| compound | system | functional | remark | result |
|---|---|---|---|---|
| the reaction CCCC* → CCC* + C* on Mo(110) | - | harmonic transition-state theory on RPBE//rev-vdW-DF2 | - | log10 of the forward rate constant in s⁻¹ (200 °C) -1.4; log10 of the forward rate constant in s⁻¹ (300 °C) 1.1; log10 of the forward rate constant in s⁻¹ (400 °C) 2.9; log10 of the backward rate constant in s⁻¹ (300 °C, per site at unit coverages) 1.3 |
| reaction RuCp2* + O* → Ru(cyclo[CCHCHCHCH])(Cp)* + OH* on Ru(10-11) | - | harmonic transition-state theory on rev-vdW-DF2 | this method missed its lab check on barriers | log10 of the forward rate constant in s⁻¹ (200 °C, per site at unit coverages) 3.1; log10 of the forward rate constant in s⁻¹ (300 °C, per site at unit coverages) 4.8; log10 of the forward rate constant in s⁻¹ (400 °C, per site at unit coverages) 6.0; log10 of the backward rate constant in s⁻¹ (300 °C, per site at unit coverages) -16.4 |
| HF(ads) → F(ads) + H(ads) on Ir(211) with 14.6 F atoms per nm² preadsorbed | 1.09 nm² cell | harmonic transition-state theory on r2SCAN+rVV10//rev-vdW-DF2 | the same calculation in rev-vdW-DF2 missed its lab check on clean surfaces' barriers; an adsorbed state may be short-lived; the layer has a lower arrangement that the search missed; the layer rearranges into a higher form than its reference, and a lower one may exist; only an estimate, as no saddle converged | log10 of the forward rate constant in s⁻¹ (200 °C) -1.6; log10 of the forward rate constant in s⁻¹ (300 °C) 0.6; log10 of the forward rate constant in s⁻¹ (400 °C) 2.1 |
| reaction Rh(EtCp)(CO)2* → Rh(cyclo[C(CHCH3)CHCHCHCH])(CO)2* + H* on Rh(111) | - | harmonic transition-state theory on RPBE//rev-vdW-DF2 | it probably has a faster way to split | log10 of the forward rate constant in s⁻¹ (200 °C) 5.7; log10 of the forward rate constant in s⁻¹ (300 °C) 7.0; log10 of the forward rate constant in s⁻¹ (400 °C) 7.9; log10 of the reaction probability per collision from the gas (300 °C) -0.4 |
| the reaction Ta(N(CH3)2)2* + H* → Ta(N(CH3)2)* + HN(CH3)2* on N-terminated ε-TaN(10-11) | - | harmonic transition-state theory on RPBE//rev-vdW-DF2 | the saddle is only one stage's, and another may be higher; DFT didn't follow the whole path | log10 of the forward rate constant in s⁻¹ (200 °C, per site at unit coverages) -11.2; log10 of the forward rate constant in s⁻¹ (300 °C, per site at unit coverages) -7.0; log10 of the forward rate constant in s⁻¹ (400 °C, per site at unit coverages) -4.0; log10 of the backward rate constant in s⁻¹ (300 °C, per site at unit coverages) -1.5 |
| reaction WH2Cp2* + H* → WH2(Cp)* + CpH* on W(110) | - | harmonic transition-state theory on RPBE//rev-vdW-DF2 | the barrier may be far too high, as the path may not begin at the reactant's lowest pose; only an estimate, as no saddle converged | log10 of the forward rate constant in s⁻¹ (200 °C, per site at unit coverages) -4.3; log10 of the forward rate constant in s⁻¹ (300 °C, per site at unit coverages) -1.3; log10 of the forward rate constant in s⁻¹ (400 °C, per site at unit coverages) 0.8; log10 of the backward rate constant in s⁻¹ (300 °C, per site at unit coverages) -1.4 |
| breakup of surface-bound CH3CH2CH into surface-bound CH3CH2C and H fragments on (021)-oriented, Si-terminated C49 TiSi2 (crystal axes chosen so that a < c < b) | - | harmonic transition-state theory on rev-vdW-DF2 | this method missed its lab check on barriers | log10 of the forward rate constant in s⁻¹ (200 °C) 7.4; log10 of the forward rate constant in s⁻¹ (300 °C) 8.4; log10 of the forward rate constant in s⁻¹ (400 °C) 9.1; log10 of the backward rate constant in s⁻¹ (300 °C, per site at unit coverages) 4.7 |
| Al(N(CH3)2)2F → Al(N(CH3)2)F + N(CH3)2 (all species adsorbed, RhAl(110), Al/Rh termination) | - | harmonic transition-state theory on r2SCAN+rVV10//rev-vdW-DF2 | the same calculation in rev-vdW-DF2 missed its lab check on barriers | log10 of the forward rate constant in s⁻¹ (200 °C) 6.4; log10 of the forward rate constant in s⁻¹ (300 °C) 7.6; log10 of the forward rate constant in s⁻¹ (400 °C) 8.5; log10 of the backward rate constant in s⁻¹ (300 °C, per site at unit coverages) 8.0; log10 of the reaction probability per collision from the gas (300 °C) 0.0 |
| splitting of surface-bound OH into adsorbed hydrogen and oxygen atoms on Si-terminated NbSi2(10-12) | - | harmonic transition-state theory on r2SCAN+rVV10//rev-vdW-DF2 | the same calculation in rev-vdW-DF2 missed its lab check on barriers | log10 of the forward rate constant in s⁻¹ (200 °C) 3.9; log10 of the forward rate constant in s⁻¹ (300 °C) 5.5; log10 of the forward rate constant in s⁻¹ (400 °C) 6.6 |
| reaction cyclo[CH2CHCHCHCHCH]* → C6H6* + H* on Al-terminated Al3Ti(110) | - | harmonic transition-state theory on r2SCAN+rVV10//rev-vdW-DF2 | the same calculation in rev-vdW-DF2 missed its lab check on barriers | log10 of the forward rate constant in s⁻¹ (200 °C) 6.8; log10 of the forward rate constant in s⁻¹ (300 °C) 8.0; log10 of the forward rate constant in s⁻¹ (400 °C) 8.9; log10 of the backward rate constant in s⁻¹ (300 °C, per site at unit coverages) 3.3 |
| reaction Al(C2H5)3* + CoCl2* → Al(C2H5)3Cl* + CoCl* on the Al/Co-terminated CoAl(110) surface | - | harmonic transition-state theory on r2SCAN+rVV10//rev-vdW-DF2 | the same calculation in rev-vdW-DF2 missed its lab check on barriers; the energy of spin polarization is rev-vdW-DF2's; may be too high, as its change with spin is borrowed; only an estimate, as no saddle converged; the slab's lower magnetic state isn't used | log10 of the forward rate constant in s⁻¹ (200 °C, per site at unit coverages) 11.3; log10 of the forward rate constant in s⁻¹ (300 °C, per site at unit coverages) 11.4; log10 of the forward rate constant in s⁻¹ (400 °C, per site at unit coverages) 11.5 |
| *CoH(PF3)2 → *Co(PF3)2 + *H on the Co/Si-terminated CoSi(100) facet | - | harmonic transition-state theory on optB88-vdW//rev-vdW-DF2 | the same calculation in rev-vdW-DF2 missed its lab check on barriers | log10 of the forward rate constant in s⁻¹ (200 °C) 9.1; log10 of the forward rate constant in s⁻¹ (300 °C) 9.9; log10 of the forward rate constant in s⁻¹ (400 °C) 10.4 |